| formula | symmetry | case | functional | result |
|---|---|---|---|---|
| Ga3N2P | P3m1 | (0001) in-plane biaxial strain of +2.4% | MS2 | density of states within about 0.4 eV of the Fermi energy 0.038 states/eV per atom |
| HfVO4 | Pmc2_1 | +1% axial strain along [001] at fixed cross-section | DFT (PBE) | density of states within about 0.4 eV of the Fermi energy 0.193 states/eV per atom; degree of spin polarisation around E_F 83.65 %; highest spin moment of any atom 1.131 μB |
| Pb3Si4Ge7 | Cm | in the Sn3Si4Ge7 lattice | DFT (PBE) | density of states within about 0.4 eV of the Fermi energy 0.109 states/eV per atom |
| Ru3WO8 | R-3 | (0001) in-plane biaxial strain of +2.4% | rSCAN | density of states within about 0.4 eV of the Fermi energy 0.629 states/eV per atom |